Computed values

According to the study of adsorption in HSE06 (starting from r2SCAN's structures), Ni$_{2}$CuZn$_{2}$Ga (103) [#123] has a hybrid-DFT (HSE06) adsorption energy for *H of -0.44 eV, an adsorption energy E$_{ads}$ of CH$_{3}$ calculated with the HSE06 hybrid functional of 1.03 eV and a HSE06 adsorption energy difference E$_{ads}$(H) − E$_{ads}$(CH$_{3}$) of -1.47 eV. At the the study of adsorption in HSE06 (starting from r2SCAN+rVV10's structures) level, the (010) surface of MoGaAl [Cmcm] shows a hybrid-DFT (HSE06) adsorption energy for *H of -0.29 eV. According to the study of adsorption in HSE06 (starting from r2SCAN's structures), LiSr$_{2}$Mg$_{2}$GaN$_{4}$ (101) [#11] (slab: large) (remark: at this coverage) has a hybrid-DFT (HSE06) adsorption energy for *H of -0.87 eV. According to the study of adsorption in HSE06 (starting from r2SCAN's structures), the (110) surface of Ni2N [P4/mmm] has a hybrid-DFT (HSE06) adsorption energy for *H of -0.56 eV, an adsorption energy E$_{ads}$ of CO calculated with the HSE06 hybrid functional of -1.07 eV and a HSE06 adsorption energy difference E$_{ads}$(H) − E$_{ads}$(CO) of 0.51 eV. At the the study of adsorption in HSE06 (starting from r2SCAN's structures) level, shandite Ni$_{3}$Sn$_{2}$S$_{2}$ (0001) shows a hybrid-DFT (HSE06) adsorption energy for *H of 0.04 eV, an adsorption energy E$_{ads}$ of CO calculated with the HSE06 hybrid functional of -0.52 eV and a HSE06 adsorption energy difference E$_{ads}$(H) − E$_{ads}$(CO) of 0.56 eV. According to the study of adsorption in HSE06 (starting from r2SCAN's structures), the (111) surface of NiB [Cmcm] has a hybrid-DFT (HSE06) adsorption energy for *H of -0.46 eV, a hybrid-DFT (HSE06) adsorption energy for *S of -1.23 eV and a HSE06 adsorption energy difference ΔE_H* − ΔE_S* of 0.77 eV. At the the study of adsorption in HSE06 (starting from r2SCAN's structures) level, Mn$_{5}$O$_{8}$ (0001) [#166] (slab: large) shows a hybrid-DFT (HSE06) adsorption energy for *H of -0.15 eV. According to the study of adsorption in HSE06 (starting from r2SCAN's structures), Ti$_{3}$C$_{2}$N (10$\bar{1}$2) [#164] has a hybrid-DFT (HSE06) adsorption energy for *H of -0.19 eV, a hybrid-DFT (HSE06) adsorption energy for *Cl of -0.79 eV and a HSE06 adsorption energy difference ΔE_H* − ΔE_Cl* of 0.59 eV. At the the study of adsorption in HSE06 (starting from r2SCAN's structures) level, Ni$_{2}$Cu$_{4}$Zn$_{5}$Ga$_{2}$ (0001) [#166] shows a hybrid-DFT (HSE06) adsorption energy for *H of -0.35 eV, an adsorption energy E$_{ads}$ of CO calculated with the HSE06 hybrid functional of -1.22 eV and a HSE06 adsorption energy difference E$_{ads}$(H) − E$_{ads}$(CO) of 0.87 eV. According to the study of adsorption in HSE06 (starting from r2SCAN's structures), the (0001) surface of TaPt9In2 [P-3m1] has a hybrid-DFT (HSE06) adsorption energy for *H of -0.79 eV, a hybrid-DFT (HSE06) adsorption energy for *S of -1.27 eV and a HSE06 adsorption energy difference ΔE_H* − ΔE_S* of 0.48 eV. According to the study of adsorption in HSE06 (starting from r2SCAN+rVV10's structures), selenious anhydride (100) [#135] (slab: large) has a hybrid-DFT (HSE06) adsorption energy for *H of -0.37 eV. According to the study of adsorption in HSE06 (starting from r2SCAN's structures), the (201) surface of ScNb3C4 [Cmmm] has a hybrid-DFT (HSE06) adsorption energy for *H of -0.39 eV. According to the study of adsorption in HSE06 (starting from r2SCAN's structures), Mg$_{4}$Zn$_{3}$O$_{7}$ (12$\bar{3}$0) [#173] (remark: at this coverage) has a hybrid-DFT (HSE06) adsorption energy for *H of 0.52 eV. At the the study of adsorption in HSE06 (starting from r2SCAN's structures) level, HfGe (210) [#62] shows a hybrid-DFT (HSE06) adsorption energy for *H of -0.25 eV, a hybrid-DFT (HSE06) adsorption energy for *N of -0.71 eV and a HSE06 adsorption energy difference ΔE_H* − ΔE_N* of 0.46 eV. At the the study of adsorption in HSE06 (starting from r2SCAN's structures) level, Zr$_{3}$In (010) [#63] shows a hybrid-DFT (HSE06) adsorption energy for *H of -0.59 eV. According to the study of adsorption in HSE06 (starting from r2SCAN's structures), Mg$_{2}$Nb$_{3}$N$_{5}$ (103) [#12] has a hybrid-DFT (HSE06) adsorption energy for *H of -0.45 eV, a hybrid-DFT (HSE06) adsorption energy for *Cl of -1.90 eV and a HSE06 adsorption energy difference ΔE_H* − ΔE_Cl* of 1.44 eV. According to the study of adsorption in HSE06 (starting from r2SCAN's structures), CuAlSi$_{2}$P$_{4}$ (100) [#82] (slab: large) (remark: at this coverage) has a hybrid-DFT (HSE06) adsorption energy for *H of -0.10 eV. At the the study of adsorption in HSE06 (starting from r2SCAN's structures) level, the (11-20) surface of Ca4RuO6 [R-3c] (slab: large) shows a hybrid-DFT (HSE06) adsorption energy for *H of -0.74 eV.